With r²SCAN+rVV10, we obtain for monoclinic Cs5AuI4 (space group No. 12) an enthalpy of formation of -1.49 eV atom⁻¹.
Calculations on rhombohedral Zr4O2N3 (space group No. 166) with r2SCAN yield a B0 of 165 GPa.
With r²SCAN+U, we obtain for monoclinic wolframite-type CuWO4 (space group P2/c) a calculated minimum direct energy gap of 1.99 eV.
With r2SCAN, we obtain for a (02-21)-oriented rhombohedral FeGa surface (space group No. 166) a specific surface energy of 1.60 J m⁻².
With r2SCAN, we obtain for the (210) surface of FeSbO4 (space group P-421m) (remark: may be polar) a specific surface energy of 1.39 J m⁻².
With r²SCAN+U, we obtain for cubic Cu2MoO4 (space group No. 220) an enthalpy of formation of -1.23 eV atom⁻¹.
With r²SCAN+rVV10, we obtain for orthorhombic ZnBeS2 (space group No. 33) an enthalpy of formation of -1.09 eV atom⁻¹.
Calculations on orthorhombic K4AgBiSe (space group No. 74) with r²SCAN+rVV10 yield an enthalpy of formation of -0.75 eV atom⁻¹.
With r²SCAN+rVV10, we obtain for VAlGe (space group Fdd2) an enthalpy of formation of -0.27 eV atom⁻¹.
With rev-vdW-DF2, we obtain for hexagonal LiCu2P (space group No. 194) an atomic volume of 12.9 Å³/atom.
With r2SCAN, we obtain for rhombohedral Ba4NiPt3Si4 (space group No. 146) an atomic volume of 24.3 Å³/atom.
With fully quasi-harmonic phonons in HSE06+D3 (with r²SCAN's k-mesh correction), we obtain for Mg5SeS4 (space group R3m) an average linear thermal expansion coefficient at 300 K (HSE06, full QHA) of 14.7 ppm/°C.